Q: What does r²SCAN+rVV10 give for bare m-HfO$_{2}$(001) + 8.5 HF(ads)/nm² in a rearranged geometry (A = 1.05 nm² per surface cell) (remark: a rebuilt layer, which a real surface needn't reach)?
A: The vacuum-level shift ΔE$_{vac}$ from the unmodified surface, with the slab-interior potential as reference is -0.49 eV.

Task: estimate the rev-vdW-DF2//r²SCAN+rVV10 result for an H-decorated MoS$_{2}$ single layer, 1.4 H adatoms per nm² (A = 1.40 nm² per surface cell).
Answer: vacuum-level shift ΔE$_{vac}$ from the unmodified surface, with the slab-interior potential as reference -0.30 eV

Q: What does rev-vdW-DF2//r²SCAN+rVV10 give for initially unpassivated, dimerized silicon (100) in the buckled p(2×2) structure, after adsorbing 1.7 bromine atoms per nm² (A = 1.18 nm² per surface cell) (remark: r2SCAN+rVV10 missed its lab check on level shifts)?
A: The vacuum-level shift ΔE$_{vac}$ from the unmodified surface, with the slab-interior potential as reference is 0.21 eV.

Q: What does r²SCAN+rVV10 give for a reorganized amorphous SiO$_{2}$ surface with fluorine after HF adsorption to a coverage of 1.4 nm⁻² (A = 1.45 nm² per surface cell) (remark: a rebuilt layer, which a real surface needn't reach; one patch of a glass that a learned potential made)?
A: The vacuum-level shift ΔE$_{vac}$ from the unmodified surface, with the slab-interior potential as reference is -0.06 eV.

Q: What does r²SCAN+rVV10 give for a rearranged configuration of a-Al$_{2}$O$_{3}$ with surface OH after HCl adsorption at 0.9 molecules/nm² (A = 1.11 nm² per surface cell) (remark: a rebuilt layer, which a real surface needn't reach; one patch of a glass that a learned potential made)?
A: The vacuum-level shift ΔE$_{vac}$ from the unmodified surface, with the slab-interior potential as reference is 0.94 eV.

Task: estimate the HSE06//r²SCAN+rVV10 result for a rearranged form of fluorinated β-Ga2O3(010), with terminal F and bridging F, after replacing 0.7 O per nm² by 2 F each (A = 1.37 nm² per surface cell).
Answer: vacuum-level shift ΔE$_{vac}$ from the unmodified surface, with the slab-interior potential as reference -0.04 eV

Task: estimate the HSE06//r²SCAN+rVV10 result for initially bare wurtzite ZnO(10$\bar{1}$0) after substituting 2 F for each of 6.0 O per nm² (A = 1.34 nm² per surface cell).
Answer: vacuum-level shift ΔE$_{vac}$ from the unmodified surface, with the slab-interior potential as reference 1.48 eV

Q: What does r²SCAN+rVV10 give for β-Si3N4(0001) with 6.0 OH and 6.0 NH per nm², after replacing 2.0 OH per nm² by Cl (1.50 nm² cell) (remark: the starting surface has a lower form)?
A: The vacuum-level shift ΔE$_{vac}$ from the unmodified surface, with the slab-interior potential as reference is -0.11 eV.

Q: What does rev-vdW-DF2//r²SCAN+rVV10 give for the initially bare amorphous InGaZnO$_{4}$ surface at hydrogen coverage of 6.9 atoms nm⁻² (A = 1.16 nm² per surface cell) (remark: a rebuilt layer, which a real surface needn't reach; one patch of a glass that a learned potential made)?
A: The vacuum-level shift ΔE$_{vac}$ from the unmodified surface, with the slab-interior potential as reference is -0.56 eV.

Q: What does RPBE//r²SCAN+rVV10 give for initially unpassivated, dimerized germanium (100) in the buckled p(2×2) structure, after adsorbing 6.3 chlorine atoms per nm² (A = 1.28 nm² per surface cell) (remark: r2SCAN+rVV10 missed its lab check on level shifts)?
A: The vacuum-level shift ΔE$_{vac}$ from the unmodified surface, with the slab-interior potential as reference is 1.42 eV.

Task: estimate the HSE06//r²SCAN+rVV10 result for the initially bare rutile TiO$_{2}$(110) surface at HCl coverage of 2.6 nm⁻² (A = 1.15 nm² per surface cell) (remark: sensitive to the slab's thickness).
Answer: vacuum-level shift ΔE$_{vac}$ from the unmodified surface, with the slab-interior potential as reference 0.45 eV

Q: What does r²SCAN+rVV10 give for AlN(10$\bar{1}$0) + 19.4 H/nm² (adsorbed on the bare surface) (A = 0.93 nm² per surface cell) (remark: a rebuilt layer, which a real surface needn't reach)?
A: The vacuum-level shift ΔE$_{vac}$ from the unmodified surface, with the slab-interior potential as reference is 1.24 eV.

Q: What does RPBE//r²SCAN+rVV10 give for fluorinated In$_{2}$O$_{3}$(111) (bixbyite), 3.4 bridging F per nm², after replacing each of 1.7 O per nm² with 2 F (A = 1.78 nm² per surface cell)?
A: The vacuum-level shift ΔE$_{vac}$ from the unmodified surface, with the slab-interior potential as reference is 0.22 eV.